First-principles data

We ran optB88-vdW on rev-vdW-DF2 geometries on an ordered monolayer of the phosphonic acid C7H9O3P (R-PO(OH)2 → RPO3H* + ½ H2, R = benzyl) on bare Ni(111) (3.21 molecules per nm², 1 per cell) (remark: not checked against measurements; noisy by about 0.05 eV) and found that its work function of the uncoated surface is 5.39 eV.
When the point defect Ni(Si) in 4H-carborundum (4H, Si(h) site, charge state -2, 2 unpaired electrons, free-carrier scattering neglected, defect concentration 1×10²⁰ cm⁻³, directionally averaged) is calculated with PBEsol (partly with r²SCAN force constants) + T-matrix and Boltzmann transport (remark: the same calculation in r2SCAN missed its lab check on dopants that give free carriers; the defect's scattering is probably a little low; leaves out scattering by the defect's spin or reorientation; from a small supercell, whose images affect the defect strongly; the force constants are rough; sensitive to a small gap between the defect's levels), the lattice thermal conductivity at 200 K is 81.0 W/(m K), the lattice thermal conductivity at 400 K is 64.5 W/(m K) and the lattice thermal conductivity at 600 K is 52.3 W/(m K).
We ran LAK on r²SCAN geometries on a Ga atom (neighbours O at 1.82, 1.87, 1.94, 1.95 and 2.05 Å; nearest metal Ga at 2.85 Å; 3.02 Å from the defect) at an O vacancy (charge +2; the missing O was bonded to 3 Ga; nearest metals Ga at 2.6 Å, Ga at 2.7 Å, Ga at 2.8 Å, Ga at 3.0 Å and Ga at 3.4 Å) in amorphous Ga-Zn oxide (Ga:Zn = 5:1) (remark: such values missed their lab check; a learned potential made the glass; the sign means little, as η is near 1) and found that its quadrupole coupling C_Q of ⁷¹Ga is -14.2 MHz and its field-gradient asymmetry η is 0.89.
We ran harmonic transition-state theory on r²SCAN+rVV10//rev-vdW-DF2 on the reaction Ru(CH2CHCHCH2)(PhEt)* + O* → Ru(PhEt)* + CH2CHCHCH2O* on Ru(10-15) (PhEt: ethylbenzene) (remark: the same calculation in rev-vdW-DF2 missed its lab check on barriers; an adsorbate's ring lies on the surface, and has nearly left its metal; only an estimate, as no saddle converged) and found that its log10 of the backward rate constant in s⁻¹ (300 °C, per site at unit coverages) is -2.9.